First-principles data

Calculations on TiNiSi2 in No. 31 (+1.6% biaxial strain parallel to (001)) with PBE yield a density of states within about 0.2 eV of the Fermi level of 0.380 states/eV per atom.
With GW (G0W0 from PBE), we obtain for 4H-SiC in No. 186 (+0.5% biaxial strain parallel to (0001)) a calculated smallest direct gap of 4.298 eV. Experiment gives unstrained SiC (cubic, F-43m) a smallest direct gap of 6.0 eV (300 K).
Calculations on Gd2CuO4 in No. 139 (+1.5% biaxial strain parallel to (001)) with MACE-MPA-0 (machine-learned potential) yield an energy relative to the unstrained cell of 6.619 meV/atom and a mean in-plane stress, positive in tension of 5.312 GPa.
Calculations on Cd7S2Se5 in Immm (Immm order with 29% unlike pairs) with RPBE yield a volume of 23.8 Å³/atom.